DFT results

HSE06 gives Ca on Ga's site next to a vacancy of O in β-Ga2O3 (space group C2/m) (charge +3, spin 1, on the Ga site with 4 O at a mean 1.84 Å and the O site with 3 Ga at a mean 1.91 Å, about C1 symmetry, nucleus: Ga with 4 O at 1.81 to 1.91 Å, 1.91 Å from the atom with the most spin, mean of 2 alike) (remark: the isotropic part lacks core polarization) a principal value of A(⁶⁹Ga) closest to zero of -36.1 MHz, a ⁶⁹Ga principal hyperfine coupling constant (second largest in magnitude) of -37.1 MHz and a principal value of A(⁶⁹Ga) with the greatest magnitude of -38.3 MHz.